Computed values

Crystal & Symmetry & Method & Result \\
\hline
V2CoNi2Si4 & P3m1 & vdW-DF-cx & density of states within about 0.2 eV of the Fermi level 0.603 states/eV per atom; spin polarisation near the Fermi level 49.05 %; largest spin moment on one atom 0.573 μB \\
A15 Ta3Sn & - & AM05 & density of states within about 0.2 eV of the Fermi level 1.184 states/eV per atom \\